hcp Co (P63/mmc), +2% uniaxial strain along [1-100], other dimensions held
functional: EAM (force field)
lowest q = 0 optical phonon frequency ν_opt (minus sign if imaginary): 158.3 cm^-1

CNTiV (R3m), under 2.5 GPa
functional: SevenNet-l3i5 (machine-learned potential)
lowest q = 0 optical phonon frequency ν_opt (minus sign if imaginary): 132.8 cm^-1

AsGa3Sb2 (P-3m1)
functional: PBEsol
lowest q = 0 optical phonon frequency ν_opt (minus sign if imaginary): 56.20 cm^-1

InLaNi4 (F-43m)
functional: HSE06
lowest q = 0 optical phonon frequency ν_opt (minus sign if imaginary): 91.13 cm^-1

Cs2SrCdCl6 (Fm-3m), +0.8% biaxial strain in the (110) plane
functional: r2SCAN+D4
lowest q = 0 optical phonon frequency ν_opt (minus sign if imaginary): -28.79 cm^-1
average high-frequency dielectric constant: 2.730
long-wavelength refractive index n∞ averaged over polarisation directions: 1.652

O2Ru (P4_2/mnm), ε_biax = -2.25% in the (001) plane
functional: GFN1-xTB (tight binding)
lowest q = 0 optical phonon frequency ν_opt (minus sign if imaginary): 153.2 cm^-1

BGa2InSb4 (Pm), ε_biax = +3% in the (001) plane
functional: MACE-MPA-0 (machine-learned potential)
lowest q = 0 optical phonon frequency ν_opt (minus sign if imaginary): 41.24 cm^-1

AlGa5N5P (P3m1)
functional: PBEsol
lowest q = 0 optical phonon frequency ν_opt (minus sign if imaginary): 57.66 cm^-1

AlSe (R-3m), at the lattice parameters of AlTe
functional: r2SCAN+D3(BJ)
lowest q = 0 optical phonon frequency ν_opt (minus sign if imaginary): 65.92 cm^-1

BMg3N3 (P4/mmm), under uniaxial strain of +1.2% in the [110] direction
functional: PBEsol
lowest q = 0 optical phonon frequency ν_opt (minus sign if imaginary): 142.1 cm^-1
directionally averaged lattice thermal conductivity κL at 300 K: 14.10 W m⁻¹ K⁻¹
lattice contribution to the thermal conductivity normal to the c axis at 300 K: 16.41 W m⁻¹ K⁻¹
c-axis lattice thermal conductivity at 300 K: 9.476 W m⁻¹ K⁻¹
mean phonon thermal conductivity κph at 300 K, excluding phonon-isotope scattering: 14.45 W m⁻¹ K⁻¹

TiRuGa (Imma)
functional: PBEsol
lowest q = 0 optical phonon frequency ν_opt (minus sign if imaginary): -114.7 cm^-1

AlGa3PSb3 (Cm), ε_biax = +2% in the (010) plane
functional: PBEsol
lowest q = 0 optical phonon frequency ν_opt (minus sign if imaginary): 47.82 cm^-1

P2PbZn (I-42d), ε_biax = +2% in the (001) plane
functional: r2SCAN
lowest q = 0 optical phonon frequency ν_opt (minus sign if imaginary): 64.40 cm^-1

AgLaO3 (Ama2), at the lattice parameters of LaCuO3
functional: revPBE0
lowest q = 0 optical phonon frequency ν_opt (minus sign if imaginary): 108.1 cm^-1

AuGaSe2 (P4_2/m)
functional: PET-OMAD-S (machine-learned potential)
lowest q = 0 optical phonon frequency ν_opt (minus sign if imaginary): 46.75 cm^-1

BFS (Amm2)
functional: rVV10
lowest q = 0 optical phonon frequency ν_opt (minus sign if imaginary): 92.75 cm^-1